At the r²SCAN+rVV10 level, MeOH adsorbed on bare anatase TiO2(101) (coverage 0.86 per nm², intact) shows a min. d(O–Ti), adsorbate O to surface Ti of 2.20 Å, a largest change in C-O bond length on adsorption of 0.018 Å, a largest change in O-H bond length on adsorption of 0.010 Å and a largest change in C-H bond length on adsorption of -0.008 Å.

According to r²SCAN+rVV10, Si(OEt)4 adsorbed on bare TiN(100) (coverage 0.86 per nm², intact) has a min. d(O–Ti), adsorbate O to surface Ti of 2.10 Å, a min. d(Si–N), adsorbate Si to surface N of 1.82 Å, a largest change in Si-O bond length on adsorption of 0.160 Å and a largest change in C-O bond length on adsorption of -0.018 Å.

According to r²SCAN+rVV10, the O<sub>3</sub>/C54-TiSi<sub>2</sub>(001) adsorption system with a bare substrate (coverage 0.64 per nm², reacted: split into 3 × O (on Si and Ti), 2 O-O bonds opened) (remark: may include a relaxation of the slab itself; the thin slab distorts; the surface is metastable, as it has a lower form) has a min. d(O–Ti), adsorbate O to surface Ti of 1.86 Å and a min. d(O–Si), adsorbate O to surface Si of 1.61 Å.

According to vdW-DF2, O3 adsorbed on bare Ti(0001) (coverage 0.84 per nm², reacted: split into 3 × O (on Ti), 2 O-O bonds opened) has a min. d(O–Ti), adsorbate O to surface Ti of 1.95 Å.